low-density amorphous structure of InGaZnO4 at 4.75 grams per cubic centimetre, Ga atom (bonded to 4 O; 3.80 Å from the defect) at an O vacancy holding two H (charge 0; as two H on metals; the missing O was bonded to 1 In and 3 Zn; nearest metals Zn at 1.9 Å, In at 2.0 Å, Zn at 2.1 Å, Zn at 2.9 Å and Zn at 3.1 Å) / LAK on r²SCAN geometries (remark: such values missed their lab check; a learned potential made the glass) / quadrupole interaction constant C_Q of the ⁷¹Ga nucleus: -8.3 MHz